[binary-encounter-Bethe (BEB) theory on Hartree-Fock orbitals with an ωB97M-V threshold] gaseous SbH(NEtMe)2, name: bis(ethylmethylamido)hydridoantimony (remark: not checked against measurements): electron energy at the ionization cross section maximum = 72 eV
[DFT (PBEsol)] anatase (001) surface of TiO2, hydroxylated with 4.7 terminal OH per nm², band of the O-H stretch of weakly hydrogen-bonded OH bonded to Ti (2 modes per cell), 1.3 nm² supercell (remark: the real surface's full reconstruction is left out): average length of the stretching bonds = 0.997 Å
[r2SCAN+rVV10 on rev-vdW-DF2 geometries] pristine (111) facet of Ni, ordered monolayer of the carboxylic acid C12H25NO2 (R-COOH → RCOO* + ½ H2, R = 11-aminoundecyl) (remark: this kind of calculation missed its lab check): molecular areal density of lowest energy per molecule (candidates 3.85, 4.81 and 5.5) = 4.81 molecules/nm²
[HSE06-D3(BJ)//r2SCAN+rVV10] hydroxylated α-cristobalite SiO2(101) (single silanols, 4.9 OH/nm²), reaction O-BCl(OH)* + H2O → O-B(OH)2* + HCl (co-reactant's ligand exchange; following O-H* + BCl3 → O-BCl2* + HCl and then O-BCl2* + H2O → O-BCl(OH)* + HCl; the grafted B is bonded to one O of the surface), 1.63 nm² surface cell (remark: not checked against measurements): adsorption energy prior to reaction (negative values indicate binding) = -0.74 eV, overall reaction energy ΔE (isolated reactants → isolated products) = -0.37 eV, reaction energy from isolated reactants to adsorbed products (before desorption) = -0.84 eV, E_des of the gas-phase product = 0.47 eV
[transition-state theory on RPBE//r2SCAN+rVV10] h-BN monolayer, reaction NH3 → NH2* + H* (dissociative adsorption), 1.35 nm² surface cell (remark: r2SCAN+rVV10 missed its lab check on barriers): log10 of the number of barrier crossings per second per free site from the gas at 1 Torr and 100 °C = -24.7, log10 of the number of barrier crossings per second per free site from the gas at 1 Torr and 200 °C = -19.1, log10 of the number of barrier crossings per second per free site from the gas at 1 Torr and 300 °C = -15.5, log10 of the number of barrier crossings per second per free site from the gas at 1 Torr and 400 °C = -12.9
[DD-r2SCAN] monoclinic hafnium(IV) oxide, Sr–vacancy complex (Sr_Hf–Vac_O), O site, CN = 3 (Hf), d_avg = 2.08 Å, M = 1 μB (q = +1), 0 μB (q = 0) (remark: one charge is never the lowest (negative U); such values missed their lab check): energy of the effective phonon mode at charge +1, 1D configuration coordinate for the +1/0 transition = 30 meV, Franck–Condon energy EFC in final charge state 0, from the ground-state geometry of initial charge state +1 = 1.39 eV, Huang–Rhys factor for lattice relaxation after the charge-state change +1 → 0, evaluated in charge state 0 = 38, energy of the effective phonon mode at charge 0, 1D configuration coordinate for the +1/0 transition = 32 meV, emission linewidth at 0 K for electron capture by the +1 charge state = 0.57 eV
[r2SCAN+rVV10] β-Si3N4(0001) with 6.0 NH2 and 6.0 NH per nm², band of the antisymmetric C-H stretch of CH3 bonded to C (2 modes per cell) at the reacting site after the step N-Hf(NH2)(NEtMe)2* + NH3 → N-Hf(NH2)2(NEtMe)* + HNEtMe (earlier: Hf(NEtMe)4 binds at N-H and loses NEtMe as HNEtMe, then NH3 replaces the grafted group's NEtMe with NH2, releasing HNEtMe), 1.5 nm² cell (remark: the product may have lower forms): average length of the stretching bonds = 1.093 Å, longitudinal Cartesian force constant between the bonded atoms = 29.7 eV/Å²
[r2SCAN meta-GGA] amorphous In2O3 (a-In2O3), In atom (bonded to 5 O; to 6 O without the defect; 2.38 Å from the defect) at an O vacancy (charge 0; the missing O was bonded to 4 In; nearest metals In at 1.9 Å, In at 2.0 Å, In at 2.4 Å, In at 2.5 Å and In at 3.6 Å) (remark: not checked against measurements; a learned potential made the glass; it may ionize in a larger cell; with the core hole its sign may differ): initial-state In 1s core-level shift (CLS) from the mean In binding energy in the defect-free film = -0.24 eV, initial-state ΔBE(In 1s) vs. the same atom without the defect = 0.46 eV
[LAK with a full core hole on r2SCAN geometries] a-In-Ga-O (cation ratio In:Ga = 1:5), O atom (of a hydroxyl; neighbours Ga at 1.88 Å (which has 5 O), Ga at 1.88 Å (4 O); H at 0.971 Å; 0.97 Å from the defect) at interstitial H (charge +1; as a hydroxyl; nearest metals Ga at 2.4 Å, Ga at 2.5 Å, Ga at 2.7 Å, Ga at 2.7 Å and In at 3.5 Å) (remark: such values missed their lab check; a learned potential made the glass; includes a lasting rearrangement of the glass): O K-edge XAS onset shift vs. the same atom in the defect-free structure = 2.76 eV, O K-edge absorption centroid shift relative to the same atom without the defect = 1.10 eV
[r2SCAN meta-GGA] amorphous Ga2O3 (a-Ga2O3), 108 O atoms, quenched structure 5, no defects (remark: such values missed their lab check; a learned potential made the glass): average magnitude of the ¹⁷O quadrupole coupling constant C_Q over all O atoms = 5.17 MHz, mean absolute ¹⁷O quadrupolar coupling constant C_Q over the 6 sites coordinated by 2 metal atoms = 5.40 MHz, mean absolute ¹⁷O quadrupolar coupling constant C_Q over the 94 sites coordinated by 3 metal atoms = 5.37 MHz, mean absolute ¹⁷O quadrupolar coupling constant C_Q over the 8 sites coordinated by 4 metal atoms = 2.66 MHz
[r2SCAN meta-GGA] amorphous Ga-Zn oxide (Ga:Zn = 1:2), O atom (bonded to 1 Ga and 3 Zn; 3.29 Å from the defect) at an O vacancy (charge +2; the missing O was bonded to 2 Ga and 2 Zn; nearest metals Zn at 2.1 Å, Ga at 2.2 Å, Ga at 2.5 Å, Zn at 2.6 Å and Zn at 3.1 Å) (remark: such values missed their lab check; a learned potential made the glass; includes a lasting rearrangement of the glass): ¹⁷O QCC (C_Q) = 3.12 MHz, asymmetry ηQ of the quadrupole coupling tensor = 0.54
[HSE06 hybrid DFT] magnesium monoxide (Fm-3m, No. 225), Mn at the Mg position (Mn_Mg), charge 0, spin 5/2, about Oh symmetry, nucleus: Mn with 6 O at 2.16 Å, part of the defect and with the most spin (remark: not checked against measurements): ⁵⁵Mn NQCC (eQV_zz/h) = 0.00 MHz
[HISS] complex of one oxygen vacancy and 2 hydrogen atoms near the interface of amorphous Al2O3 on single-layer WSe2, in the amorphous Al2O3, 1.7 Å away from interface 1 (remark: one site in one model; shallow levels aren't counted; includes a wider rearrangement of the stack): stable charge state with the Fermi level at the VBM of monolayer WSe2 = 2 e, charge state with the lowest formation energy for EF at the CBM of ML WSe2 = 0.00 e
[DD-r2SCAN] cubic diamond (carbon), divacancy (V2) (Vac_C–Vac_C), total magnetic moment 0 μB for q = +2 and 1 μB for q = +1: offset ΔQ of the potential energy curve minima for charge states +2 and +1 = 0.40 amu^½ Å, maximum atomic displacement between charge states +2 and +1 = 0.04 Å
[harmonic transition-state theory on r2SCAN+rVV10//rev-vdW-DF2] cyclo[CH2CH2CH2CHCH]* → cyclo[CH2CH2CHCHCH]* + H* on the Si/Ti-terminated C54-TiSi2(131) surface (axes a < b < c) (remark: the same calculation in rev-vdW-DF2 missed its lab check on barriers): log10 of the forward rate coefficient in s⁻¹ at 200 °C = 7.5, log10 of the forward rate coefficient in s⁻¹ at 300 °C = 8.5, log10 of the forward rate coefficient in s⁻¹ at 400 °C = 9.3, log10 of the site-normalized backward rate constant in s⁻¹ at unit coverages, 300 °C = 10.3, log10 of the reactive sticking coefficient at 300 °C = 0.0
[PBEsol on HSE06 geometries] rutile GeO2 (P42/mnm), Ga on Ge's site next to Ga on Ge's site, charge 0, spin 1, about Cs symmetry, nucleus: O with 2 Ge at 1.86 to 1.87 Å and 1 Ga at 1.94 Å, 2.71 Å from the atom with the most spin, mean of 2 alike (remark: not a gapped ground state in this method): Fermi contact hyperfine coupling a_iso of ¹⁷O = -0.60 MHz, anisotropic part b of the ¹⁷O hyperfine interaction (A∥ = a_iso + 2b) = -2.81 MHz, ¹⁷O quadrupolar coupling constant CQ = 6.73 MHz, local spin population from Voronoi analysis = 0.042 electrons